DFT results

We ran PBE0-D3(BJ) on gaseous Ti(SiH3)(NMe2)3 and found that its Ti-Si distance (centre to ligand) is 2.607 Å, its Ti-N distance (centre to ligand) is 1.878 Å, its intrinsic atomic orbital charge on the central Ti is 1.17 e and its Bader charge on the central Ti is 1.93 e.